First-principles data

HSE06 hybrid DFT run on TaHg2RbF8 [P-31c] finished: formation energy from the elements = -2.63 eV atom⁻¹
r2SCAN meta-GGA run on Li2Te [Pn-3m] finished: formation energy from the elements = -0.86 eV atom⁻¹; vs measured: Li2Te (Fm-3m): formation enthalpy -85 kcal/mol (298 K)